[r2SCAN+rVV10] bare Cu(111), surface Cu atom (bonded to 9 Cu, and to Ta of the adsorbate; 0.1 Å below the adsorbate-free surface's top heavy atom) beside the adsorbed product of the step TaCl5 → TaCl4* + Cl*, coverage 1.14 per nm² (remark: the product may have lower forms): minimum Cu–Cu bond length = 2.43 Å, largest bonded Cu–Cu distance = 2.57 Å, Cu–Ta bond length to the adsorbate = 2.41 Å